Simulation summary

With DFT (LDA), we obtain for Nb2CB [No. 166] (constrained to the Mo2CB lattice) a mean density of states in a window of roughly ±0.2 eV centred on E_F of 0.369 states/eV per atom and an average Fermi velocity of 5.185 10⁵ m/s.
Calculations on FePtPd2 [F-43m] with DFT-PBEsol yield a mean density of states in a window of roughly ±0.2 eV centred on E_F of 0.785 states/eV per atom, an average Fermi velocity of 3.017 10⁵ m/s, a spin polarization ratio near the Fermi energy of -17.24 % and a highest spin moment of any atom of 3.171 Bohr magnetons.
With DFT-r2SCAN, we obtain for W3HfSi5 [No. 8] a mean density of states in a window of roughly ±0.2 eV centred on E_F of 0.334 states/eV per atom.
With DFT-PBEsol, we obtain for Ta2Nb2MoC5 [No. 166] (biaxial ε_∥ = +3%, (0001) plane) a mean density of states in a window of roughly ±0.2 eV centred on E_F of 0.444 states/eV per atom.
Calculations on WHfS3Te [No. 156] (under an applied pressure of 1.5 GPa) with r²SCAN+D3(BJ) yield a mean density of states in a window of roughly ±0.2 eV centred on E_F of 0.384 states/eV per atom.
With DFT-PBEsol, we obtain for GaSbSe3 [No. 160] (under an applied pressure of 8 GPa) a mean density of states in a window of roughly ±0.2 eV centred on E_F of 0.499 states/eV per atom.
With DFT-PBE, we obtain for Heusler Rh2CuSn (biaxial ε_∥ = +1.2%, (001) plane) a mean density of states in a window of roughly ±0.2 eV centred on E_F of 0.397 states/eV per atom, an average Fermi velocity of 5.089 10⁵ m/s, an E(ε) − E(0) of 2.142 meV atom⁻¹ and an avg. in-plane stress (+ = tension) of 2.022 GPa.
Calculations on ZnAuGe2 [No. 31] with DFT-PBE yield a mean density of states in a window of roughly ±0.2 eV centred on E_F of 0.406 states/eV per atom.
Calculations on Li2F [No. 164] with DFT (LDA) yield a mean density of states in a window of roughly ±0.2 eV centred on E_F of 0.140 states/eV per atom.
With DFT (LDA), we obtain for δ-niobium mononitride (remark: doubtful) a mean density of states in a window of roughly ±0.2 eV centred on E_F of 0.435 states/eV per atom.
Calculations on HfPtTe4 [P2/m] (at 1 GPa) with r²SCAN+D3(BJ) yield a mean density of states in a window of roughly ±0.2 eV centred on E_F of 0.290 states/eV per atom.
Calculations on In2GaSeS3 [No. 156] (under an applied pressure of 6 GPa) with r²SCAN+rVV10 yield a mean density of states in a window of roughly ±0.2 eV centred on E_F of 0.463 states/eV per atom.
Calculations on TiMoRu2 [No. 123] with DFT-PBE yield a mean density of states in a window of roughly ±0.2 eV centred on E_F of 0.787 states/eV per atom and an average Fermi velocity of 4.240 10⁵ m/s.
Calculations on Hg3PAs [No. 187] (constrained to the Cd3PAs lattice) with DFT-PBEsol yield a mean density of states in a window of roughly ±0.2 eV centred on E_F of 0.265 states/eV per atom.
Calculations on PtPdSi2 [No. 31] (biaxial ε_∥ = -1%, (010) plane) with DFT-PBEsol yield a mean density of states in a window of roughly ±0.2 eV centred on E_F of 0.256 states/eV per atom, an E(ε) − E(0) of 2.800 meV atom⁻¹ and an avg. in-plane stress (+ = tension) of -2.842 GPa.
Calculations on NiAs-type nickel(II) telluride [No. 194] with DFT (LDA) yield a mean density of states in a window of roughly ±0.2 eV centred on E_F of 0.592 states/eV per atom and an average Fermi velocity of 4.989 10⁵ m/s.
With DFT-PBEsol, we obtain for a sheet of PbHfNP (-1.5% biaxial strain in its plane) a mean density of states in a window of roughly ±0.2 eV centred on E_F of 0.474 states/eV per atom.
Calculations on W2Si3C5 [No. 119] (biaxial ε_∥ = -3%, (001) plane) with r²SCAN+rVV10 (remark: doubtful: the average over energy may be far from the value at the Fermi level itself, and can even change the other way) yield a mean density of states in a window of roughly ±0.2 eV centred on E_F of 0.379 states/eV per atom.
Calculations on Co2SiGe [Pmc21] with DFT (LDA) yield a mean density of states in a window of roughly ±0.2 eV centred on E_F of 0.704 states/eV per atom.
With DFT-r2SCAN, we obtain for SrPb3 [Pm-3m] (remark: doubtful) a mean density of states in a window of roughly ±0.2 eV centred on E_F of 0.467 states/eV per atom and an average Fermi velocity of 4.693 10⁵ m/s.
With DFT-PBEsol, we obtain for CsCl-type VRu a mean density of states in a window of roughly ±0.2 eV centred on E_F of 1.526 states/eV per atom and an average Fermi velocity of 3.147 10⁵ m/s.
With DFT-PBEsol, we obtain for ordered Sn0.125Si0.375Ge0.5 [No. 8] a mean density of states in a window of roughly ±0.2 eV centred on E_F of 0.061 states/eV per atom.
With DFT-PBE, we obtain for FeCoMn2 [No. 216] (biaxial ε_∥ = +1%, (111) plane) a mean density of states in a window of roughly ±0.2 eV centred on E_F of 1.010 states/eV per atom, an average Fermi velocity of 1.776 10⁵ m/s, a spin polarization ratio near the Fermi energy of 67.92 %, a highest spin moment of any atom of 2.615 Bohr magnetons, an E(ε) − E(0) of 2.824 meV atom⁻¹ and an avg. in-plane stress (+ = tension) of 3.954 GPa.
With DFT-PBEsol, we obtain for Co2Pt2GeSi3 [No. 6] a mean density of states in a window of roughly ±0.2 eV centred on E_F of 0.234 states/eV per atom.